Calculated properties

Q: What does r2SCAN+rVV10 give for orthorhombic FeBa2SbS5 [Pnma]?
A: The density is 4.27 g/cm³, the energy above competing phases is -15 meV/atom and the cohesive energy is 4.49 eV/atom.

Task: estimate the r2SCAN meta-GGA result for monoclinic Ga2SrBa4Li2P4H2S2 [P21/c].
Answer: density 3.94 g/cm³, energy above competing phases 39 meV/atom and cohesive energy 3.75 eV/atom

Q: What does HSE06 hybrid DFT give for triclinic NaAsP2O7 [P1]?
A: The theoretical least direct gap is 5.98 eV and the theoretical band gap with spin-orbit coupling is 5.87 eV.

Task: estimate the r2SCAN+rVV10 result for tetragonal intermetallic Sm5Bi6 [P4/nmm] (remark: 4f moments left out).
Answer: net magnetic moment 0.0 μB/atom

Q: What does r2SCAN meta-GGA give for monoclinic GaInAg2Te2Se2 [Pc]?
A: The theoretical band gap is 0.8 eV.

Q: What does r2SCAN+rVV10 give for trigonal Ir3Rh2AgSb4Te8 [P-3]?
A: The volume is 23 Å³/atom.

Task: estimate the DFT (PBEsol) result for YNb5C6 [C2/m].
Answer: volume 12 Å³/atom

Q: What does r2SCAN's bands fitted to HSE06's (with spin-orbit coupling) give for tetragonal NaInTe2 (sodium indium telluride) [I-42d] (temperature: 300, bands: hse06, carriers: electrons, doping: 19)?
A: The band gap of the bands used, in HSE06 with spin-orbit coupling is 1.92 eV.

Task: estimate the derived from AMSET without the carriers' screening of phonons (r2SCAN's bands fitted to HSE06's, with spin-orbit coupling), and from the phonons' Boltzmann equation (r2SCAN+rVV10) result for orthorhombic intermetallic Sr3LuBi3 [Pnma].
Answer: peak figure of merit with electrons at 600 K for the lattice scaled from 300 K 0.51

Task: estimate the HSE06 hybrid DFT result for monoclinic Ag2Mg5Cd3I18 (silver magnesium cadmium iodide) [C2].
Answer: theoretical band gap 3.4 eV

Q: What does Meep, on r2SCAN give for hexagonal W2ReC3 (tungsten rhenium carbide) [P-62c] (remark: a lower bound)?
A: The wire-grid extinction ratio at 365 nm is 67.6 dB.

Q: What does DFT-LDA give for PbSb [P63/mmc]?
A: The net magnetic moment is 0.0 μB/atom.

Task: estimate the r2SCAN+rVV10 result for hexagonal ScHO [P63mc].
Answer: density 3.49 g/cm³, energy above competing phases 131 meV/atom and cohesive energy 5.46 eV/atom

Q: What does r2SCAN meta-GGA give for Ta2WTc [Fm-3m]?
A: The spin polarisation of the current, negative for the minority spin is 0.00 %, the lowest plasma frequency of any direction is 6.66 eV, the highest plasma frequency of any direction is 6.66 eV, the resistivity times mean free path is 8.8 10⁻¹⁶ Ω m², the resistivity times mean free path, along the best axis is 8.8 10⁻¹⁶ Ω m² and the resistivity times mean free path, along the worst axis is 8.8 10⁻¹⁶ Ω m².

Task: estimate the r2SCAN meta-GGA result for tetragonal Nb2FeOsSb2 (niobium iron osmium antimonide) [P-4m2].
Answer: shear modulus 82 GPa and Young's modulus 214 GPa

Task: estimate the r2SCAN+rVV10 result for hexagonal magnesium boron nitride.
Answer: shear modulus 40 GPa and Young's modulus 108 GPa

Experiment gives MnSiO3 (P21/c) a bulk modulus of 102 GPa (clinopyroxene P21/c).
Task: estimate the r2SCAN+U result for MnSiO3 [P21/c].
Answer: bulk modulus 83 GPa

Task: estimate the r2SCAN meta-GGA result for Pr2ReC2 [Pnma].
Answer: volume 19 Å³/atom

Task: estimate the r2SCAN+U result for a (101) slab of tetragonal K3CuO3 (potassium copper oxide) [P42/mnm].
Answer: surface energy 0.4 J/m2

Task: estimate the r2SCAN meta-GGA result for triclinic YZr9O20 (yttrium zirconium oxide) [P1] (remark: the magnetic order is undecided).
Answer: largest atomic moment 0.48 μB, magnetisation 0.03 T and lead of parallel spins over the best other order 0.0 meV per magnetic atom

Q: What does r2SCAN+rVV10 give for rhombohedral In3Al2BiSb4 (indium aluminum bismuth antimonide) [R3m]?
A: The theoretical least direct gap is 0.39 eV.

Task: estimate the r2SCAN meta-GGA result for monoclinic BaCr5S8 (barium chromium sulfide) [C2/m].
Answer: shear modulus 41 GPa and Young's modulus 102 GPa

Q: What does r2SCAN+rVV10 give for trigonal tungsten sulfoselenide [P31m]?
A: The lowest optical vibration is 70 cm⁻¹ and the highest vibration at Γ, with the longitudinal shift is 419 cm⁻¹.

Task: estimate the r2SCAN meta-GGA result for tetragonal Li5BN4 [P4/mmm].
Answer: largest atomic moment 0.40 μB, magnetisation 0.00 T and lead of parallel spins over the best other order -17 meV per magnetic atom